First-principles data

- TmPdAs (space group Pnma): r²SCAN elastic modulus c11 171 GPa, elastic modulus c12 85.5 GPa, elastic modulus c13 70.3 GPa, elastic modulus c22 201 GPa, elastic modulus c23 102 GPa, elastic modulus c33 213 GPa
- La3Ni4Zn4 (space group Immm): r²SCAN mean Bader atomic volume of lanthanum 21.5 Å3, mean Bader atomic volume of nickel 17.9 Å3, mean Bader atomic volume of zinc 16.4 Å3
- CrHfO6Ti (space group P42nm): r2SCAN+U size of the spin moment per chromium atom with spin-orbit interaction included 1.77 μ_B, total spin mag. moment incl. SO coupling 2.00 μB per formula unit
- CoPt14Zn (space group Amm2): r²SCAN size of the spin moment per cobalt atom with spin-orbit interaction included 2.29 μ_B
- Ce2O7Ti2 (space group Fd-3m): r2SCAN+U local magnetic moment on Ce 0.91 μ_B
- AlLa2Zn (space group P4/mmm): r²SCAN per-atom electron population of the occupied La(5d) states 2.5, occupied La 5d band centre relative to E_F -1.70 eV, per-atom electron population of the occupied La(4f) states 0.2, occupied La 4f band centre relative to E_F -0.91 eV, per-atom electron population of the occupied Zn(3d) states 9.9, occupied Zn 3d band centre relative to E_F -7.22 eV
- CaLa2Si4Zn4 (space group Immm): r²SCAN (remark: metallic, and in good metals electrons carry most of the heat) Pugh's ductility index (B/G) 1.46, compressional wave velocity 5.46 km s⁻¹, transverse elastic wave velocity v_t 3.26 km s⁻¹, mean acoustic wave velocity 3.61 km s⁻¹, T_Debye 395 K, minimum lattice contribution to the thermal conductivity 0.90 W/m·K
- IrNi2Sc4 (space group R-3m): r²SCAN worst-axis resistivity scaling figure of merit ρ_0 × λ 21.1 ×10⁻¹⁶ Ω m²
- Ca2PtRhZn (space group Imm2): r²SCAN per-atom electron population of the occupied Rh(4d) states 8.9, occupied Rh 4d band centre relative to E_F -1.85 eV, per-atom electron population of the occupied Pt(5d) states 9.4, occupied Pt 5d band centre relative to E_F -3.11 eV, per-atom electron population of the occupied Zn(3d) states 10, occupied Zn 3d band centre relative to E_F -7.14 eV
- Bi2Si2Zr5 (space group Cmce): r²SCAN mean imaginary part of the interband dielectric function from 800 to 2500 nm 37
- BaCsPSe4 (space group P21/m): r2SCAN+rVV10 mean Bader atomic volume of cesium 39.1 Å3, mean Bader atomic volume of barium 27.2 Å3, mean Bader atomic volume of phosphorus 14.5 Å3, mean Bader atomic volume of selenium 36.9 Å3
- ThHfN2Se (space group P21/m): r²SCAN formation energy relative to the convex hull 44 meV/atom, energy of cohesion 6.89 eV atom⁻¹, crystal density 8.43 g/cm³, SOC-corrected formation energy -2.003 eV atom⁻¹
- Mn4VW (space group F-43m): r²SCAN asymptotic Curie temperature -956 K
- Ba2IrO6Ti (space group Fm-3m): r²SCAN net magnetic moment μ 0.10 μB per atom
- CaCoLaMg2 (space group P4/mmm): r²SCAN mean Bader atomic volume of calcium 20.8 Å3, mean Bader atomic volume of lanthanum 29.6 Å3, mean Bader atomic volume of magnesium 19.3 Å3, mean Bader atomic volume of cobalt 47.6 Å3
- C6H8N2O6 (space group P-1): r²SCAN r2SCAN-calculated gap in the absence of spin-orbit effects 2.99 eV
- C14H12CdN4O2S2 (space group P-1): r2SCAN+rVV10 minimum O–H interatomic distance 0.99 Å, minimum C–H interatomic distance 1.08 Å, minimum C–N interatomic distance 1.17 Å, minimum C–O interatomic distance 1.37 Å, minimum C–S interatomic distance 1.63 Å, minimum Cd–N interatomic distance 2.25 Å
- AsF7Hg (space group P21/c): r2SCAN+rVV10 G 5.4 GPa, Young modulus 14.6 GPa, Poisson ratio (ν) 0.36, crystal density 5.39 g/cm³, B 12.7 GPa, A^U 6.6
- Heusler AlCo2Nb (space group Fm-3m): r²SCAN mean atoms-in-molecules (AIM) charge on Co -1.32 e, mean atoms-in-molecules (AIM) charge on Nb 1.05 e, mean atoms-in-molecules (AIM) charge on Al 1.59 e
- K2PaSe3 (space group C2/m): r2SCAN+rVV10 volume 31.1 Å^3/atom
- Mg2InSn (space group P4/mmm): r²SCAN per-atom electron population of the occupied Sn(5p) states 3.4, occupied Sn 5p band centre relative to E_F -2.95 eV
- S4SbTl3 (space group P-1), 121Sb Mössbauer resonance: r2SCAN+rVV10 isomer shift (IS) at the Sb site relative to InSb 2.48 mm/s, signed quadrupole coupling constant (QCC) of Sb -1.58 mm/s, antimony electric field gradient (V_zz) 3.60 ×10²¹ V/m², asymmetry parameter η of the Sb EFG tensor 0.20
- BaSr(O2)2 (space group C2/m): r²SCAN average electron effective mass 0.73 m_e
- Ca3Hf2N6Ta (space group C2/m): r²SCAN ε_2 at 0.5 eV excluding the intraband (Drude) term 2.8, ε_2 at 0.75 eV excluding the intraband (Drude) term 2.5, ε_2 at 1 eV excluding the intraband (Drude) term 1.0, ε_2 at 1.25 eV excluding the intraband (Drude) term 0.53, ε_2 at 1.5 eV excluding the intraband (Drude) term 0.23, ε_2 at 2 eV excluding the intraband (Drude) term 0.23
- CrPdV (space group P4/nmm): r²SCAN ε_2 at 3 eV excluding the intraband (Drude) term 23, ε_2 at 5 eV excluding the intraband (Drude) term 9.5
- CeIO9V2 (space group Pbcm): r²SCAN iodine electric field gradient (V_zz) -53.5 ×10²¹ V/m², asymmetry parameter η of the I EFG tensor 0.07, magnitude of the I quadrupole coupling constant 890 MHz, highest ν_NQR(I) 267 MHz
- Pt3Ti (space group P63/mmc): r²SCAN worst-axis resistivity scaling figure of merit ρ_0 × λ 74.0 ×10⁻¹⁶ Ω m²
- Ac2NiO6Pb (space group C2/m): r2SCAN+U energy separation to the next valence band of the same spin 0.28 eV
- CaO7P2V (space group P-1): r2SCAN+U elastic modulus c45 -4.5 GPa, elastic modulus c46 7.1 GPa, elastic modulus c56 -1.2 GPa
- Fe2Mo4N (space group Fd-3m): r²SCAN local magnetic moment on Fe 2.42 μ_B
- Hf3NbRu4 (space group Pmmm): r²SCAN per-atom electron population of the occupied Hf(5d) states 2.9, occupied Hf 5d band centre relative to E_F -3.39 eV, per-atom electron population of the occupied Nb(4d) states 4.0, occupied Nb 4d band centre relative to E_F -3.45 eV, per-atom electron population of the occupied Ru(4d) states 7.3, occupied Ru 4d band centre relative to E_F -3.28 eV
- AgMgSc (space group I4mm): r²SCAN free-carrier plasma frequency 5.28 eV, v_F,rms 5.70 ×10⁵ m/s, interconnect figure of merit ρλ 10.5 ×10⁻¹⁶ Ω m², minimum plasma frequency 5.27 eV, largest intraband plasma frequency 5.28 eV, best-axis ρλ 10.4 ×10⁻¹⁶ Ω m²